{"compound": "rutile IrO2(100) with a cubic HfO2(110) (distorted by relaxation) overlayer", "method": "r2SCAN+rVV10", "remark": "this method missed its lab check", "film ε∞,zz (z along the surface normal)": 4.92}
{"compound": "Lu3Si5/Si(100) contact, with Pt segregated at the interface", "method": "r2SCAN", "interfacial energy γ [J/m2]": 0.32}
{"compound": "cubic Na2Se(111) on an orthorhombic Ag3PSe4(010) substrate", "method": "r2SCAN+rVV10 with HSE06 band edges", "valence band step from Ag3PSe4 to Na2Se [eV]": 0.00, "conduction band step from Ag3PSe4 to Na2Se [eV]": 1.62}
{"compound": "Ir(001) bonded to Sr-terminated SrHfO3(101)", "method": "r2SCAN+rVV10", "remark": "this method failed a lab check: a work of adhesion's change between two substrates", "work of separation W_sep [J/m2]": 1.47, "work of adhesion Wad (at most 2γ_metal) [J/m2]": 1.47, "contact angle [°]": 126}